Calculated properties

a-InGaZnO4 at a low density of 4.75 g/cm³, O atom (bonded to 1 In and 2 Ga; 3.60 Å from the defect) at an O vacancy (charge 0; the missing O was bonded to 1 In, 1 Ga and 1 Zn; nearest metals In at 1.6 Å, Ga at 1.7 Å, Zn at 1.8 Å, In at 3.7 Å and Zn at 4.0 Å)
functional: LAK on r2SCAN geometries
remark: such values missed their lab check; a learned potential made the glass
NQCC C_Q for ¹⁷O: 3.69 MHz